formula  symmetry  theory  compression modulus [GPa]
HfTi3C2N2  No. 139  PET-OMAD-S (machine-learned potential)  255
RhCu  P4/nmm  r²SCAN  208
Hf2Sn  No. 65  GGA-PBEsol  119
GaAlS2  No. 187  DFT-LDA  35